First-principles data

When BTa [Fm-3m] (in the TaC lattice) is calculated with CHGNet 0.3.0 (machine-learned potential) (remark: without LO-TO splitting), the highest optical phonon frequency at Γ is 435 cm⁻¹.